When the (11-22) surface of HfZrO (P31m) is calculated with r2SCAN meta-GGA, the surface energy σ is 1.9 J m⁻².
When the (011) surface of CaPdO3 (Cmcm) is calculated with r2SCAN meta-GGA, the surface energy σ is 1.5 J m⁻².